Calculated properties

Crystal  Space group  Case  Method  Remark  Log10 of the vacancies per host atom needed to trap half of the N (100 °C)  Log10 of the vacancies per host atom needed to trap half of the N (400 °C)  Log10 of the vacancies per host atom needed to trap half of the N (800 °C)
RuO2  P42/mnm  N trapped at a vacancy of O  PBEsol on rescaled r2SCAN geometries  not checked against measurements; run without spin, though r2SCAN would give the crystal moments  -71.3  -39.3  -24.5